{"compound": "RbAuS2", "space_group": "Cmcm", "method": "MACE-MPA-0 (machine-learned potential)", "remark": "doubtful: it relaxed to a cell whose proportions differ from the given one's by over 8%", "E_form [eV atom⁻¹]": -0.57}
{"compound": "AlSiO3", "space_group": "P-31m", "method": "HSE06 hybrid DFT", "E_form [eV atom⁻¹]": -2.81}
{"compound": "Ca3PdGa3Sn2", "space_group": "P-62m", "method": "mBEEF", "remark": "doubtful: it includes the strain energy of another functional's geometry", "E_form [eV atom⁻¹]": -0.61}
{"compound": "TaNi4", "space_group": "I4/m", "method": "r2SCAN meta-GGA", "E_form [eV atom⁻¹]": -0.22}
{"compound": "SrIrRu", "space_group": "Imma", "method": "SevenNet-0 (machine-learned potential)", "E_form [eV atom⁻¹]": -0.03}
{"compound": "Nb3ZrBi2P2", "space_group": "P3m1", "method": "DFT (PBEsol)", "E_form [eV atom⁻¹]": -0.61}
{"compound": "La6BiSe8", "space_group": "Fm-3m", "method": "HSE06 hybrid DFT", "E_form [eV atom⁻¹]": -1.90}
{"compound": "Ni2BiCuIn8", "space_group": "P422", "method": "vdW-DF2", "E_form [eV atom⁻¹]": 0.13}